| formula | space group | system | method | result |
|---|---|---|---|---|
| diamond (carbon) | - | sulfur–sulfur defect pair (S(C)–S(C)), charge +1, spin 1/2, about C2h symmetry, nucleus: C with 3 C at 1.51 to 1.55 Å and 1 S at 1.73 Å, 1.73 Å from the atom with the most spin, mean of 4 alike | HSE06 | A_iso(¹³C) 106 MHz; ¹³C anisotropic hyperfine parameter b (A∥ = a + 2b) 9.76 MHz; N↑ − N↓ in the atom's Voronoi cell 0.091 electrons; PAW-sphere s spin population of the atom 0.015 electrons; p-orbital spin population in the atom's PAW sphere 0.049 electrons |
| 3C-SiC | F-43m | N on C's site next to a vacancy of Si, 3C polytype, charge -1, spin 1, about C3v symmetry, nucleus: C with 4 Si at 1.87 to 1.91 Å, 2.97 Å from the atom with the most spin, mean of 3 alike | DD-PBE0 on HSE06 geometries | A_iso(¹³C) 5.44 MHz; ¹³C anisotropic hyperfine parameter b (A∥ = a + 2b) 1.42 MHz; N↑ − N↓ in the atom's Voronoi cell 0.025 electrons |